compound & symmetry & system & functional & remark & result \\
\hline
subsurface interstitial O under the Sc-terminated ScSi(010) surface & - & axes c < a < b, 1.7 O atoms/nm², most stable site up to 2.15 Å deep & rev-vdW-DF2 & this method missed its lab check on pure metals; run without spin, though it may be magnetic & O absorption energy relative to H2O(g) − H2(g) (negative if exothermic) -0.61 eV; ΔE vs. O(ads) 0.88 eV \\
4H-SiC (0001) bearing a single OH on each uppermost Si atom & - & ordered monolayer of the aminosilane C16H37NSi (O-H* + R-SiMe2(NMe2) → O-SiMe2R* + HNMe2, R = dodecyl) & r2SCAN+rVV10 on rev-vdW-DF2 geometries & not checked against measurements; on the hexagonally stacked one of this polytype's two terraces; a small difference, which magnifies errors & grafting energy per additional molecule between grafting densities of 2.04 and 2.44 nm⁻² (negative = favourable) 0.1 eV \\
indium gallium oxide (amorphous, 1 In per 1 Ga) & - & O atom (bonded to 1 In and 2 Ga; 2.77 Å from the defect) at interstitial H (charge -1; as H on metal; nearest metals Ga at 1.6 Å, In at 2.0 Å, Ga at 2.7 Å, In at 2.7 Å and Ga at 3.3 Å) & HSE06 on r2SCAN geometries & such values missed their lab check; a learned potential made the glass; usually not the lowest form at this charge & NQCC C_Q for ¹⁷O 5.51 MHz \\
SiH3Cl* → SiH3* + Cl*, Co/Si-terminated CoSi(100), 1.3 iPr-amd nm⁻² precoverage & - & 1.56 nm² cell, iPr-amd: N,N'-diisopropylacetamidinate & harmonic transition-state theory on optB88-vdW//rev-vdW-DF2 & the same calculation in rev-vdW-DF2 missed its lab check on clean surfaces' barriers; it may split as it lands; the barrier may be too high, as the path starts above the reactants' lowest state & log10 of the forward rate constant in s⁻¹ at 200 °C 6.2; log10 of the forward rate constant in s⁻¹ at 300 °C 7.4; log10 of the forward rate constant in s⁻¹ at 400 °C 8.2 \\
Si0.5Ge0.5(100)-(2×1) with its dimer atoms each bearing one H & - & etch step H2O2(g) → H2O (near the surface, with no covalent bond to it) + O (on the site's own Ge and its neighbour Si), with the surface's Ge-Si (the named bond) parted (the first reaction of H2O2 near the Ge-Si dimer bond of (*Si)2(*SiH)GeH), near the site: one Si atom starts bonded to H at 1.49, Ge at 2.38, Ge at 2.39, Ge at 2.44 Å, 1.22 nm² cell & rev-vdW-DF2//r2SCAN+rVV10 & not checked against measurements; one random arrangement of the alloy & E_ads of the reactant prior to reaction (more negative = stronger binding) -0.22 eV; energy of the product relative to the separated reactants -4.46 eV \\
amorphous In-Ga oxide (In:Ga = 2:1) & - & In atom (bonded to 5 O; 3.79 Å from the defect) at an O vacancy holding two H (charge +2; as one H on metal and a hydroxyl; the missing O was bonded to 2 In and 1 Ga; nearest metals Ga at 1.9 Å, In at 2.2 Å, In at 2.2 Å, In at 3.4 Å and In at 3.7 Å) & LAK on r2SCAN geometries & such values missed their lab check, which had only other elements; a learned potential made the glass; the sign means little, as η is near 1 & C_Q(¹¹⁵In) 348 MHz \\
diamond cubic Si & Fd-3m & Au on Si's site next to S on Si's site, charge +1, spin 1, about C3v symmetry, nucleus: Si with 4 Si at 2.35 to 2.36 Å, 5.9 Å from the atom with the most spin, mean of 3 alike & PBEsol on HSE06 geometries & the ground state is unsure & Voronoi spin population of the atom 0.021 electrons \\
WC & #187 & Au diffusion via vacancies, on the W sublattice, in a pair with one W vacancy & PBEsol on r2SCAN geometries & not checked against measurements; activation energies built on it missed their lab check & migration barrier within the (001) plane 4.22 eV; E_m (3D), upper bound 4.77 eV; highest transition-state energy among the impurity hops, referenced to the ground-state impurity–vacancy complex 3.19 eV \\